Calculated properties

Formula, Case, Theory, "Closest calcium–arsenic distance, charge state +1 [angstrom]", "off-center distance of the Ca dopant, charge state +1 [angstrom]", "Closest calcium–arsenic distance, charge state 0 [angstrom]", "off-center distance of the Ca dopant, charge state 0 [angstrom]", "Closest calcium–arsenic distance, charge state -1 [angstrom]", "off-center distance of the Ca dopant, charge state -1 [angstrom]"
ZB GaAs, Ca_Ga defect, DD-RSH-CAM, 2.78, 1.14, 2.69, 0.80, 2.65, 0.32